Simulation summary

- amorphous InGaZnO4 (cooled at 270 K/ps), O atom (bonded to 1 In, 1 Ga and 1 Zn; 3.56 Å from the defect) at an O vacancy (charge +2; the missing O was bonded to 1 In, 1 Ga and 1 Zn; nearest metals Zn at 2.0 Å, In at 2.3 Å, Ga at 2.5 Å, Zn at 3.1 Å and In at 3.3 Å): r2SCAN (remark: such values missed their lab check; a learned potential made the glass) quadrupole coupling C_Q of ¹⁷O 4.63 MHz, field-gradient asymmetry η 0.08